Calculations on Hf_Sc in tetragonal MgSc₂Al₉ (space group P4/mmm) (sublattice concentration 1/8) with SOGGA11 yield a density of electronic states g(E) within roughly 0.4 eV on either side of the Fermi level of 0.382 states/eV per atom.

Calculations on orthorhombic Au₃Mg₄ (space group Fmmm) with hybrid DFT (HSE06) yield a calculated band gap E_g of 0.0 eV.